DFT results

According to DFT-LDA, KZnP (space group P63/mmc) has a lowest optical phonon frequency at Γ (imaginary shown as negative) of 61.81 cm-1.
At the HSE06 hybrid DFT level, Sr4Zn (space group No. 87) shows a lowest optical phonon frequency at Γ (imaginary shown as negative) of 46.11 cm-1.
At the r2SCAN+D3(BJ) level, F (space group No. 87) (1 GPa) shows a lowest optical phonon frequency at Γ (imaginary shown as negative) of -83.11 cm-1.
According to rVV10, WO2F2 (space group No. 63) has a lowest optical phonon frequency at Γ (imaginary shown as negative) of 51.80 cm-1.
According to BEEF-vdW, MgScPt (space group Cmcm) has a lowest optical phonon frequency at Γ (imaginary shown as negative) of 64.88 cm-1.
According to DFT (PBEsol), ZnSeF (space group No. 5) (ε_biax = +2.4% in the (001) plane, all other strains zero) has a lowest optical phonon frequency at Γ (imaginary shown as negative) of 50.44 cm-1.
At the PET-OMAD-S (machine-learned potential) level, KCdP (space group No. 187) shows a lowest optical phonon frequency at Γ (imaginary shown as negative) of 88.30 cm-1.
At the vdW-DF-cx level, MgScPdNi (space group No. 216) shows a lowest optical phonon frequency at Γ (imaginary shown as negative) of 129.3 cm-1.
At the r2SCAN meta-GGA level, AuCa (space group No. 63) shows a lowest optical phonon frequency at Γ (imaginary shown as negative) of 42.41 cm-1.
According to r2SCAN meta-GGA, BeMgCd2Te4 (space group P-42m) (-1.6% biaxial strain in the (001) plane) has a lowest optical phonon frequency at Γ (imaginary shown as negative) of 38.08 cm-1, an average ε∞ of 6.716, a polarization-averaged long-wavelength refractive index of 2.591 and a refractive index difference ne − no of 0.056.
According to r2SCAN meta-GGA, Y2O2Te (space group No. 139) (2.5 GPa) has a lowest optical phonon frequency at Γ (imaginary shown as negative) of 77.03 cm-1, a lattice thermal conductivity at room temperature, averaged over x, y and z of 6.972 W/m·K, an in-plane (⊥ c) lattice thermal conductivity at room temperature of 8.859 W/m·K and a lattice thermal conductivity (κxx + κyy + κzz)/3 at room temperature with one isotope per element of 7.037 W/m·K.
At the PET-OMat-S (machine-learned potential) level, Hf2Sn (space group No. 140) shows a lowest optical phonon frequency at Γ (imaginary shown as negative) of 33.93 cm-1.